Bi2Sn2Ge5Te10 (R3m) / r2SCAN+rVV10 / decomposition energy (negative if stable) 36 meV/atom
La2BrCl2 (C2/m) / HSEsol / decomposition energy (negative if stable) 32 meV/atom
tetragonal Al1 Co4 Sc3 (I4/mmm) / r²SCAN / decomposition energy (negative if stable) 30 meV/atom / total DOS at the Fermi energy 0.29 per eV per atom
monoclinic Cs1 Fe1 Mn1 Te3 (C2/m) / r2SCAN+rVV10 / decomposition energy (negative if stable) 26 meV/atom